DFT results

Formula, Space group, System, Functional, Average volume per atom [Å³ per atom]
Na2AcYS4 (sodium actinium yttrium sulfide), P2/m, at 3 GPa, HSE, 23.5
Sn2O3, P21/c, -, MACE-MPA-0 (machine-learned potential), 14.6
Cs2NaNbSe4 (cesium sodium niobium selenide), I-42m, -, r²SCAN, 35.6
IrRhIn2, Fm-3m, -, GGA-PBEsol, 16.4